Compound, Space group, System, Functional, Result, measured
Sr4P2ClBr, P2/m, -, r2SCAN meta-GGA, lattice parameter a 7.692 Å; unit-cell edge length b 4.448 Å; unit-cell parameter c 7.705 Å, -
laurionite-type BaHOI, -, "Ca_{Ba}, site fraction 1/8", r2SCAN meta-GGA, lattice parameter a 8.025 Å; unit-cell edge length b 4.446 Å; unit-cell parameter c 11.15 Å; average bond length at the dopant site (3 nearest neighbors) 2.283 Å; relative change in mean atomic volume -2.239 %, -
BaPtSi3, I4mm, "Pd substituting for Pt, 1 in 5", r2SCAN meta-GGA, lattice parameter a 4.428 Å; unit-cell parameter c 10.09 Å; average bond length at the dopant site (5 nearest neighbors) 2.523 Å; relative change in mean atomic volume 0.256 %, -
TiCo2Al5, P2/m, -, r2SCAN meta-GGA, lattice parameter a 4.506 Å; unit-cell edge length b 5.579 Å; unit-cell parameter c 4.565 Å; theoretical density 4.559 g cm⁻³; average nearest-neighbour interatomic distance 2.648 Å; mean interatomic distance between titanium and its 12 nearest neighbouring atoms 2.685 Å, -
CsK3Au2Sb2, Pm, -, r2SCAN meta-GGA, lattice parameter a 6.374 Å; unit-cell edge length b 6.785 Å; unit-cell parameter c 7.082 Å, -
Cu2P, Fm-3m, -, r2SCAN meta-GGA, lattice parameter a 5.446 Å; theoretical density 6.500 g cm⁻³; average nearest-neighbour interatomic distance 2.358 Å; smallest interatomic separation 2.358 Å, Cu2P (phase not stated): density 6.4 g/cm³
Zn5Te2SSe2, P1, "P_{Te} (site 2 of 2), x_P = 16.7%", r2SCAN meta-GGA, lattice parameter a 5.725 Å; unit-cell edge length b 7.014 Å; unit-cell parameter c 7.040 Å; average bond length at the dopant site (4 nearest neighbors) 2.314 Å; relative change in mean atomic volume -2.457 %, -
Co8Pd, I4/mmm, "Ni_{Co} (next to 10 Co and 2 Pd), site fraction 1/24", DFT (PBEsol), lattice parameter a 7.475 Å; unit-cell parameter c 3.524 Å; average bond length at the dopant site (12 nearest neighbors) 2.504 Å; relative change in mean atomic volume -0.045 %, -